Calculated properties

DFT (PBE) predicts that a germanium substitutional on bismuth in bismuth oxyselenide (I4/mmm) (1/10 substitution) (remark: doubtful: the moment doesn't fit the electron count, so bands are partly filled on this k-mesh) has a total spin moment m$_s$ of the cell of 0.880 μ_B and a largest single-site spin moment (m$_{max}$) of 0.198 μ_B.
DFT (PBE) gives a (010)-oriented CrZn$_2$Te$_3$ surface (Imm2) (d$_{slab}$ = 13.2 Å) an electronic density of states near the Fermi level (within about 0.2 eV) of 0.433 states/eV per atom, a spin polarization around the Fermi energy of 100 % and a largest single-site spin moment (m$_{max}$) of 3.617 μ_B.